{"formula": "Tl₂RuCl₂F₄", "sg": "P-1, #2", "xc": "r2SCAN", "m*_DOS (electrons) [m_e]": 13, "CB effective density of states at 300 K [per cm³]": 1.2e+21, "E(next same-spin CB) − E(lowest CB) [eV]": 0.00, "hole mass [m_e]": 14, "hole density-of-states effective mass [m_e]": 8.4, "valence band effective density of states Nv at 300 K [per cm³]": 6.1e+20}